Computed values

PBEsol gives intermetallic Nb2CrMn (space group Fm-3m) a density of states within about 0.2 eV of the Fermi energy of 0.795 states/eV per atom, a Fermi velocity averaged over the Fermi surface of 4.008 10⁵ m/s, a Voigt–Reuss–Hill shear modulus of 85.56 GPa, an E_VRH of 228.4 GPa, a c11 of 419.7 GPa and a c12 of 135.5 GPa.
r2SCAN gives SrCu2GeSb2 (space group P-3m1) (+2% biaxial strain in the (0001) plane) a density of states within about 0.2 eV of the Fermi energy of 0.117 states/eV per atom, an E(ε) − E(0) of 5.988 meV/atom and an average of the two in-plane principal stresses (tension taken as positive) of 2.095 GPa.
r2SCAN gives RePt3O6 (space group Cmmm) a density of states within about 0.2 eV of the Fermi energy of 0.390 states/eV per atom.
PBEsol gives intermetallic ZrCo5 (space group P6/mmm) a density of states within about 0.2 eV of the Fermi energy of 1.478 states/eV per atom, a near-E_F spin polarization of -67.47 %, a Voigt–Reuss–Hill shear modulus of 79.82 GPa, an E_VRH of 211.9 GPa, a largest atomic spin magnetic moment of 1.466 μB and an E − E(F-43m) of 21.82 meV/atom.